Calculated properties

crystal	symmetry	system	theory	remark	result
CaSrGeO4	Cmcm	-	EV93	doubtful	hole effective mass (harmonic mean over directions) 1.409 mₑ
Pt3CrTe8	C2/m	-	HSE12s	-	net magnetization 0.23 μ_B/atom
InCoMn2	F-43m	-	DFT-PBEsol	doubtful	electronic DOS in a window of about ±0.2 eV centered on the Fermi energy 0.560 states/eV per atom; mean Fermi speed 1.744 10⁵ m/s; spin polarisation in the vicinity of the Fermi level 17.44 %; maximum site-projected spin moment 3.088 μ_B
SnVHf2	P4/mmm	-	DFT (r2SCAN)	-	power reflection coefficient at 589 nm 47.88 %; index of refraction n for 589 nm light 3.431; k (589 nm) 2.588; index of refraction n for 193 nm light 1.351; k (193 nm) 2.367
BaB2GeO6	R-3	-	hybrid DFT (HSE06)	-	m_e* 1.15 mₑ
GaZnRuIr	F-43m	-	DFT-PBEsol	-	electronic DOS in a window of about ±0.2 eV centered on the Fermi energy 0.933 states/eV per atom; mean Fermi speed 4.344 10⁵ m/s
Nb2Re2S7Te	Pm	-	HSE06+D3(BJ)	-	formation energy -1.02 eV atom⁻¹
CoPd3Au2Sn8	Pm	-	DFT (r2SCAN)	-	average distance from the Co site to its 8 nearest neighbors 2.662 Å
In2Au3Pd2Ni2	P1	P1-ordered	HSEsol+SOC	doubtful: it includes the strain energy of another functional's geometry	ΔE relative to the Cm configuration -14.26 meV atom⁻¹
Al3NiTi2	R-3m	-	DFT (r2SCAN)	-	electronic DOS in a window of about ±0.2 eV centered on the Fermi energy 0.922 states/eV per atom; polycrystalline shear modulus in the Voigt-Reuss-Hill approximation 104.4 GPa; Young's modulus (Voigt–Reuss–Hill average) 250.6 GPa; elastic stiffness c11 276.4 GPa; elastic stiffness c12 56.83 GPa; elastic stiffness c13 75.33 GPa
InTlK4Cl6	C2/m	+1% isotropic strain within the (010) plane	DFT (LDA)	-	computed band gap E_g 3.30 eV
Cu2ScAlSe4	I-42m	-	N12	doubtful	hole effective mass (harmonic mean over directions) 0.932 mₑ